Simulation summary

WMg<sub>2</sub>O<sub>5</sub> (Cmcm) was studied in r²SCAN shifted to the HSE06 gap, where its refractive index at 589 nm (along a) equals 1.97, its refractive index at 589 nm (along b) equals 2.05 and its refractive index at 589 nm (along c) equals 2.10.
Within r²SCAN shifted to the HSE06 gap, AlMg<sub>2</sub>NaF<sub>8</sub> (Cmmm) is found to have a refractive index at 589 nm (along a) of 1.37, a refractive index at 589 nm (along b) of 1.36 and a refractive index at 589 nm (along c) of 1.37.